Computed values

1. CoCu [No. 221]: AM05 mean density of states in a window of roughly ±0.2 eV centred on EF 0.840 states/eV per atom, ⟨vF⟩ 3.219 10⁵ m/s, degree of spin polarisation around EF -70.01 %, maximum local spin moment 1.436 μ_B
2. ordered Ge0.5Si0.5C [No. 115], -2.25% (001) biaxial strain: DFT (LDA) average volume per atom 10.5 Å³/atom